Crystal, Symmetry, Method, Bulk elastic modulus [GPa]
NiCdZn, Imma, r²SCAN+rVV10, 127